Compound	System	Functional	Remark	Thermochemical threshold energy at 0 K [eV]
gas-phase reaction e + CoI2 → CoI + I⁺ + 2e	-	r2SCAN-D4//ωB97X-D3(BJ)	not checked against measurements; includes a large, rough spin-orbit shift	13.49
gas-phase dissociative ionization e⁻ + iPrNH2 → NHiPr + H⁺ + 2 e⁻	parent molecule: isopropylamine	ωB97M-V//ωB97X-D3(BJ)	-	17.68
gas-phase dissociative electron attachment e⁻ + PhCHO → C7H5O (SMILES O=[C]c1ccccc1) + H⁻	parent molecule: benzaldehyde	CCSD(T)//ωB97X-D3(BJ)	not checked against measurements	3.13
gas-phase negative ion formation via e⁻ + WOF → WF + O⁻	-	ωB97M-V//ωB97X-D3(BJ)	not checked against measurements	6.16